Relaxed structures from a DFT study of Sb on As's site at the As core of the perfect 60° dislocation in GaAs (F-43m)

They can include metastable forms and reference structures, such as a clean host or a free molecule. Learned potentials proposed many of the starting structures, and made any amorphous part.

The defect in the dipole's cell (As287Ga288Sb, charge +2), relaxed in r2SCAN:
576
Lattice="18.9511 -19.7375 -0.8986 22.6495 19.7375 0.508 0 0 16.0337" pbc="T T T"
As 24.816 -0.432 -0.21
As 23.009 -3.701 0.032
Ga 18.328 -2.872 0.031
Ga 25.318 -2.866 0.03
As 16.084 -3.741 0.125
As 11.05 -0.866 0.128
As 20.646 -16.851 0.202
Ga 23.014 -16.009 0.197
As 23.185 -13.545 0.234
As 25.603 -10.257 0.239
Ga 20.922 -9.444 0.227
As 20.868 -6.983 0.175
As 27.956 -6.908 0.218
Ga 16.255 -6.191 0.239
Ga 23.175 -6.163 0.154
As 30.339 -3.428 0.197
Ga 16.128 -16.037 0.259
As 16.278 -13.584 0.319
Ga 18.577 -12.736 0.261
Ga 25.542 -12.743 0.255
As 18.62 -10.279 0.267
Ga 27.949 -9.422 0.282
Ga 30.301 -5.981 0.281
Ga 11.638 -3.244 0.332
Ga 14.063 -9.489 0.386
As 14 -7.059 0.4
As 11.783 -10.306 0.497
Ga 9.472 -6.549 0.544
Ga 32.885 -2.735 0.493
As 9.467 -4.184 0.589
As 7.14 -7.106 0.688
As 40.449 -0.434 0.658
As 33.514 -0.317 0.729
Ga 35.926 0.442 0.685
Ga 5.158 -2.871 0.83
As 36.468 2.864 0.828
Ga 7.881 0.521 0.921
Ga 34.446 7.025 0.95
As 5.602 -0.416 1.018
Ga 1.22 0.449 1.046
Ga 32.141 3.959 0.997
As 32.132 6.347 1.048
As 8.764 2.834 1.096
As 29.905 3.099 1.136
Ga 29.798 10.227 1.141
Ga 27.556 7.049 1.23
As 27.507 9.466 1.241
Ga 11.348 3.508 1.314
As 11.305 6.037 1.277
Ga 13.657 6.944 1.349
As 13.657 9.459 1.288
Ga 22.975 10.279 1.343
Ga 25.328 13.583 1.319
Ga 25.442 3.734 1.415
As 18.407 6.159 1.421
As 25.306 6.176 1.351
Ga 20.716 6.986 1.408
As 20.67 9.446 1.376
Ga 16.007 10.281 1.356
As 23.027 12.737 1.367
As 16.068 12.767 1.356
Ga 18.431 13.561 1.394
As 25.496 16.041 1.395
As 16.256 2.85 1.497
As 23.205 2.858 1.515
Ga 18.566 3.697 1.512
As 18.632 16.024 1.452
Ga 21.007 16.867 1.457
As 14.374 -0.51 1.725
Ga 16.649 0.404 1.727
As 21.354 -0.437 1.777
As 28.269 -0.356 1.788
Ga 23.615 0.422 1.751
As 19.512 -3.71 2.049
Ga 21.791 -2.876 2.007
As 26.602 -3.65 2.078
Ga 14.905 -2.93 2.108
Ga 28.95 -2.766 2.131
Ga 30.272 0.897 2.069
As 17.207 -16.88 2.25
Ga 19.538 -16.014 2.215
Ga 22.034 -12.721 2.239
As 22.089 -10.257 2.233
Ga 24.417 -9.439 2.233
As 17.414 -7.007 2.237
As 24.385 -6.965 2.174
Ga 19.693 -6.166 2.172
Ga 26.713 -6.127 2.199
As 19.709 -13.556 2.257
Ga 15.181 -12.736 2.337
As 29.117 -10.293 2.309
Ga 17.479 -9.457 2.277
As 31.479 -6.873 2.316
As 15.199 -10.301 2.369
Ga 12.844 -6.263 2.418
As 12.705 -3.826 2.421
Sb 9.598 -0.829 2.378
Ga 10.638 -9.548 2.529
Ga 33.86 -6.114 2.456
As 34.024 -3.632 2.504
As 10.6 -7.145 2.579
Ga 8.54 -3.255 2.609
Ga 36.463 -2.86 2.563
Ga 6.08 -6.224 2.713
As 36.987 -0.431 2.678
Ga 39.37 0.423 2.669
As 6.204 -3.781 2.78
Ga 32.579 0.725 2.776
Ga 35.467 3.78 2.851
As 35.543 6.201 2.932
As 2.313 -0.411 3.045
As 33.176 3.08 2.971
Ga 4.698 0.449 3.099
As 5.2 2.883 3.104
Ga 7.62 3.66 3.125
Ga 30.996 7.099 3.076
As 30.961 9.502 3.129
Ga 28.762 3.893 3.159
As 7.757 6.141 3.172
As 28.717 6.3 3.218
Ga 10.134 6.926 3.259
As 24.114 9.455 3.34
Ga 12.491 10.338 3.271
Ga 26.396 10.296 3.262
As 26.432 12.736 3.3
As 12.683 2.778 3.373
As 26.596 2.911 3.426
As 14.889 6.153 3.377
As 21.884 6.163 3.418
Ga 17.222 6.986 3.412
Ga 24.164 7.006 3.359
As 17.187 9.459 3.369
Ga 19.518 10.272 3.381
As 19.58 12.736 3.394
Ga 21.91 13.568 3.384
As 22.114 16.027 3.448
Ga 24.448 16.893 3.426
As 19.767 2.866 3.543
Ga 15.023 3.679 3.459
Ga 22.044 3.708 3.504
Ga 13.194 0.357 3.68
Ga 20.157 0.421 3.739
Ga 27.039 0.498 3.74
As 17.888 -0.434 3.761
As 24.816 -0.43 3.799
As 23.01 -3.7 4.04
Ga 18.329 -2.871 4.028
Ga 25.318 -2.864 4.039
As 16.087 -3.745 4.115
As 20.652 -16.851 4.209
Ga 23.021 -16.004 4.211
As 23.187 -13.542 4.244
As 25.604 -10.256 4.248
Ga 20.923 -9.443 4.235
As 20.868 -6.983 4.182
As 27.957 -6.906 4.228
Ga 16.259 -6.194 4.24
Ga 23.176 -6.162 4.162
As 30.339 -3.426 4.206
Ga 16.127 -16.035 4.266
As 16.278 -13.582 4.326
Ga 18.577 -12.734 4.268
Ga 25.545 -12.742 4.269
As 18.62 -10.278 4.275
Ga 27.95 -9.42 4.295
Ga 30.302 -5.979 4.29
Ga 14.065 -9.49 4.383
As 14.004 -7.062 4.389
As 11.786 -10.305 4.507
Ga 11.61 -3.027 4.489
Ga 32.885 -2.735 4.501
As 11.079 -0.604 4.472
Ga 9.459 -6.373 4.607
As 7.152 -7.052 4.709
As 9.432 -3.969 4.71
As 40.455 -0.432 4.661
As 33.514 -0.317 4.737
Ga 35.926 0.442 4.692
Ga 5.253 -2.845 4.827
As 36.468 2.865 4.835
As 5.994 -0.453 4.974
Ga 1.227 0.446 5.045
Ga 32.14 3.961 5.007
Ga 34.445 7.027 4.957
As 8.912 2.857 5.131
As 29.904 3.102 5.145
As 32.131 6.349 5.057
Ga 27.564 7.068 5.239
Ga 29.812 10.271 5.154
Ga 8.556 0.439 5.253
Ga 11.418 3.56 5.335
As 11.334 6.073 5.29
As 13.667 9.475 5.298
As 27.522 9.49 5.252
Ga 25.352 13.593 5.324
Ga 25.446 3.743 5.424
As 18.413 6.169 5.431
As 25.314 6.187 5.36
Ga 13.676 6.967 5.36
Ga 20.721 6.993 5.418
As 20.677 9.453 5.384
Ga 16.015 10.291 5.365
Ga 22.983 10.287 5.352
As 23.045 12.745 5.374
As 16.073 12.774 5.365
Ga 18.436 13.565 5.401
As 25.566 16.049 5.388
As 16.265 2.86 5.509
As 23.209 2.864 5.525
Ga 18.571 3.707 5.523
As 18.637 16.027 5.459
Ga 21.013 16.868 5.462
As 14.479 -0.511 5.683
Ga 16.713 0.422 5.734
As 21.354 -0.431 5.786
As 28.268 -0.355 5.798
Ga 23.615 0.427 5.76
Ga 21.789 -2.871 6.013
As 19.51 -3.706 6.052
As 26.601 -3.648 6.087
Ga 14.941 -2.929 6.111
Ga 28.949 -2.765 6.14
Ga 30.271 0.898 6.076
Ga 19.538 -16.012 6.217
Ga 22.034 -12.719 6.247
As 22.09 -10.256 6.241
Ga 24.418 -9.438 6.241
As 17.414 -7.005 6.243
As 24.384 -6.964 6.182
Ga 19.692 -6.163 6.177
Ga 26.713 -6.125 6.208
As 17.208 -16.881 6.254
As 19.709 -13.555 6.264
Ga 15.181 -12.732 6.342
As 29.119 -10.292 6.32
Ga 17.479 -9.455 6.283
As 31.479 -6.872 6.326
As 15.198 -10.296 6.372
Ga 12.868 -6.287 6.413
As 12.763 -3.866 6.423
Ga 10.635 -9.532 6.526
Ga 33.86 -6.114 6.465
As 34.023 -3.632 6.511
As 10.608 -7.127 6.579
Ga 36.463 -2.86 6.568
Ga 6.068 -6.22 6.744
As 36.988 -0.433 6.682
Ga 39.369 0.422 6.669
As 6.145 -3.781 6.845
Ga 8.441 -3.125 6.791
Ga 32.578 0.726 6.783
Ga 35.467 3.781 6.858
As 35.543 6.203 6.938
As 2.383 -0.417 6.998
Ga 4.809 0.424 6.988
As 33.176 3.081 6.978
As 5.236 2.871 7.088
Ga 30.996 7.107 7.083
As 30.962 9.511 7.136
Ga 7.659 3.646 7.152
Ga 28.762 3.897 7.168
As 7.768 6.134 7.172
As 28.718 6.305 7.226
As 9.056 -0.772 7.261
Ga 10.141 6.927 7.273
As 24.114 9.456 7.349
Ga 12.492 10.34 7.282
Ga 26.395 10.299 7.274
As 26.424 12.737 7.32
As 12.683 2.738 7.375
As 26.596 2.914 7.435
As 14.888 6.146 7.387
As 21.885 6.165 7.427
Ga 17.218 6.985 7.422
Ga 24.164 7.008 7.368
As 17.187 9.458 7.378
Ga 19.519 10.274 7.389
As 19.585 12.738 7.4
Ga 21.916 13.571 7.387
As 22.134 16.029 7.443
Ga 24.479 16.894 7.405
Ga 15.008 3.665 7.473
Ga 22.044 3.711 7.514
Ga 13.175 0.279 7.56
As 19.768 2.868 7.553
Ga 27.038 0.5 7.749
As 17.901 -0.432 7.782
As 24.814 -0.427 7.809
Ga 20.164 0.424 7.758
As 23.008 -3.696 8.046
Ga 18.338 -2.871 8.04
Ga 25.317 -2.861 8.047
As 16.1 -3.745 8.131
As 20.66 -16.854 8.203
Ga 23.032 -16.022 8.2
As 23.191 -13.554 8.243
Ga 20.922 -9.44 8.24
As 20.868 -6.98 8.189
As 27.956 -6.907 8.237
Ga 16.265 -6.192 8.25
Ga 23.174 -6.158 8.168
As 30.338 -3.427 8.215
Ga 16.127 -16.037 8.268
As 16.279 -13.584 8.328
Ga 25.548 -12.75 8.27
Ga 18.577 -12.733 8.274
As 18.621 -10.276 8.281
As 25.604 -10.261 8.253
Ga 27.949 -9.421 8.304
Ga 30.301 -5.98 8.299
Ga 14.069 -9.493 8.391
As 14.013 -7.068 8.399
Ga 11.661 -3.051 8.445
As 11.785 -10.297 8.506
Ga 32.884 -2.736 8.509
As 11.168 -0.679 8.464
Ga 9.472 -6.397 8.617
As 40.474 -0.435 8.646
As 7.159 -7.06 8.721
As 9.482 -4.011 8.738
As 33.513 -0.319 8.743
Ga 35.925 0.439 8.695
As 36.469 2.86 8.838
Ga 5.167 -2.854 8.879
Ga 1.26 0.442 9.008
Ga 32.141 3.962 9.013
Ga 34.445 7.032 8.96
As 5.725 -0.433 9.077
As 32.132 6.35 9.063
Ga 8.12 0.381 9.177
As 8.828 2.772 9.168
As 29.906 3.1 9.152
Ga 27.563 7.066 9.249
Ga 29.812 10.267 9.164
Ga 11.362 3.485 9.327
As 11.317 6.026 9.294
As 13.66 9.461 9.306
As 27.521 9.487 9.262
Ga 25.331 13.587 9.341
Ga 25.445 3.742 9.434
As 18.408 6.162 9.439
As 25.313 6.186 9.369
Ga 13.657 6.945 9.365
Ga 20.716 6.989 9.427
As 20.672 9.448 9.393
Ga 16.008 10.283 9.372
Ga 22.976 10.282 9.361
As 23.03 12.739 9.386
As 16.071 12.768 9.372
Ga 18.434 13.562 9.406
As 25.506 16.043 9.416
As 16.255 2.849 9.517
As 23.208 2.864 9.534
Ga 18.561 3.7 9.532
As 18.64 16.025 9.46
Ga 21.019 16.868 9.454
As 14.44 -0.525 9.67
Ga 16.677 0.405 9.738
As 21.352 -0.432 9.804
As 28.268 -0.355 9.806
Ga 23.614 0.427 9.774
Ga 21.793 -2.872 10.025
As 19.516 -3.707 10.065
As 26.6 -3.647 10.095
Ga 14.935 -2.926 10.121
Ga 28.949 -2.764 10.149
Ga 30.272 0.897 10.087
Ga 19.539 -16.017 10.216
Ga 22.033 -12.722 10.245
As 22.087 -10.257 10.244
Ga 24.414 -9.434 10.243
As 24.382 -6.961 10.187
Ga 19.695 -6.163 10.188
Ga 26.711 -6.124 10.215
As 17.208 -16.881 10.257
As 19.708 -13.558 10.267
Ga 15.186 -12.743 10.348
As 29.117 -10.304 10.326
Ga 17.482 -9.456 10.292
As 17.417 -7.006 10.253
As 31.478 -6.877 10.333
As 15.206 -10.309 10.374
Ga 12.872 -6.296 10.422
As 12.764 -3.882 10.417
Ga 10.639 -9.548 10.535
Ga 33.859 -6.116 10.472
As 34.025 -3.634 10.517
As 10.615 -7.148 10.589
Ga 36.466 -2.861 10.571
Ga 6.068 -6.222 10.748
As 36.993 -0.433 10.682
Ga 39.378 0.421 10.66
As 6.158 -3.785 10.848
Ga 8.458 -3.114 10.776
Ga 32.581 0.724 10.791
Ga 35.47 3.775 10.861
As 35.547 6.194 10.937
As 2.266 -0.412 11.039
As 33.178 3.079 10.984
As 9.064 -0.75 11.138
Ga 4.623 0.456 11.057
As 5.198 2.877 11.112
Ga 30.996 7.099 11.091
As 30.963 9.502 11.144
Ga 7.635 3.649 11.154
Ga 28.762 3.893 11.175
As 7.753 6.133 11.185
As 28.718 6.3 11.234
Ga 10.132 6.909 11.271
Ga 12.488 10.333 11.288
Ga 26.392 10.296 11.282
As 26.422 12.734 11.327
As 12.662 2.718 11.374
As 26.596 2.911 11.443
As 14.877 6.134 11.392
As 21.881 6.161 11.435
Ga 17.209 6.975 11.428
Ga 24.161 7.004 11.377
As 17.18 9.45 11.385
As 24.111 9.453 11.358
Ga 19.51 10.267 11.397
As 19.572 12.731 11.409
Ga 21.899 13.564 11.398
Ga 24.423 16.89 11.43
Ga 14.988 3.653 11.474
Ga 22.039 3.706 11.523
As 22.095 16.023 11.458
Ga 13.139 0.26 11.559
As 19.761 2.864 11.561
As 17.873 -0.437 11.793
As 24.814 -0.429 11.819
Ga 20.143 0.419 11.77
Ga 27.038 0.497 11.759
Ga 18.337 -2.872 12.049
As 16.099 -3.742 12.14
As 23.007 -3.7 12.059
Ga 25.317 -2.864 12.057
As 20.637 -16.85 12.218
Ga 23.003 -15.999 12.208
As 20.866 -6.983 12.201
As 27.957 -6.907 12.243
Ga 23.174 -6.162 12.179
As 30.341 -3.427 12.222
Ga 16.131 -16.039 12.28
As 16.278 -13.583 12.343
As 23.18 -13.537 12.252
Ga 18.578 -12.737 12.283
Ga 25.535 -12.726 12.267
As 18.619 -10.279 12.293
As 25.599 -10.245 12.257
Ga 20.922 -9.445 12.25
Ga 27.949 -9.421 12.306
Ga 16.266 -6.192 12.26
Ga 30.302 -5.98 12.306
Ga 14.078 -9.517 12.395
As 14.026 -7.097 12.393
Ga 11.648 -3.055 12.424
As 11.797 -10.331 12.5
Ga 32.889 -2.735 12.516
As 11.133 -0.683 12.481
Ga 9.467 -6.413 12.615
As 7.154 -7.073 12.724
As 9.475 -4.024 12.724
As 40.423 -0.434 12.669
Ga 35.937 0.441 12.703
As 33.523 -0.318 12.75
As 36.471 2.865 12.849
Ga 5.144 -2.864 12.862
Ga 8.068 0.343 13.038
Ga 1.178 0.454 13.041
Ga 32.141 3.955 13.02
Ga 34.451 7.006 12.962
As 5.669 -0.439 13.065
As 32.133 6.341 13.069
As 8.795 2.745 13.162
As 29.905 3.095 13.159
Ga 29.81 10.255 13.17
Ga 11.325 3.462 13.313
As 11.308 6.01 13.301
Ga 27.56 7.06 13.256
As 13.655 9.452 13.314
As 27.518 9.481 13.268
Ga 25.323 13.579 13.344
Ga 25.444 3.738 13.441
As 18.401 6.154 13.446
As 25.31 6.182 13.376
Ga 13.649 6.934 13.37
Ga 20.71 6.982 13.434
As 20.666 9.443 13.401
Ga 16.003 10.277 13.381
Ga 22.97 10.276 13.368
As 23.021 12.734 13.392
As 16.065 12.763 13.381
Ga 18.426 13.558 13.417
As 25.488 16.035 13.417
As 16.242 2.84 13.521
As 23.207 2.86 13.541
Ga 18.553 3.691 13.539
As 18.625 16.021 13.474
Ga 20.996 16.864 13.474
As 14.383 -0.529 13.718
As 21.346 -0.435 13.81
As 28.27 -0.358 13.814
Ga 16.644 0.394 13.754
Ga 23.609 0.423 13.781
Ga 21.787 -2.875 14.035
As 19.508 -3.708 14.078
As 26.602 -3.65 14.103
Ga 14.943 -2.925 14.134
Ga 30.276 0.892 14.089
Ga 19.536 -16.016 14.237
As 24.384 -6.965 14.199
Ga 19.691 -6.164 14.199
Ga 26.713 -6.127 14.223
Ga 28.95 -2.767 14.156
As 17.206 -16.882 14.274
As 19.708 -13.557 14.282
Ga 22.032 -12.721 14.263
As 22.088 -10.257 14.258
As 29.116 -10.301 14.332
Ga 17.478 -9.456 14.304
Ga 24.415 -9.438 14.257
As 17.411 -7.005 14.267
As 31.477 -6.877 14.341
Ga 15.182 -12.736 14.364
As 15.198 -10.299 14.399
Ga 12.884 -6.345 14.41
As 12.789 -3.934 14.362
Ga 10.647 -9.599 14.523
Ga 33.858 -6.117 14.481
As 34.022 -3.634 14.529
As 10.632 -7.21 14.555
Ga 36.461 -2.861 14.588
Ga 6.054 -6.251 14.748
Ga 8.406 -3.18 14.744
As 36.986 -0.432 14.704
Ga 39.367 0.422 14.694
As 6.112 -3.814 14.836
Ga 32.585 0.724 14.797
Ga 35.47 3.779 14.876
As 2.238 -0.409 15.04
Ga 4.58 0.47 15.037
As 33.178 3.079 14.994
As 35.543 6.2 14.956
As 8.848 -0.767 15.084
As 5.178 2.888 15.108
Ga 7.602 3.69 15.115
Ga 30.993 7.087 15.097
As 30.961 9.486 15.148
Ga 28.761 3.886 15.182
As 7.742 6.161 15.175
As 28.714 6.292 15.241
Ga 10.127 6.915 15.269
Ga 12.488 10.333 15.295
Ga 26.385 10.285 15.287
As 26.408 12.722 15.331
As 12.644 2.743 15.397
As 14.873 6.133 15.401
As 21.878 6.157 15.442
Ga 17.21 6.973 15.437
Ga 24.158 6.999 15.384
As 17.178 9.447 15.394
As 24.104 9.447 15.364
Ga 19.51 10.265 15.406
As 19.571 12.73 15.418
Ga 21.899 13.563 15.407
Ga 24.424 16.888 15.439
As 26.594 2.907 15.451
Ga 15 3.655 15.487
Ga 22.039 3.703 15.529
As 22.095 16.022 15.469
As 19.761 2.861 15.566
Ga 13.209 0.346 15.675
As 17.867 -0.438 15.8
Ga 20.141 0.416 15.776
Ga 27.039 0.495 15.764
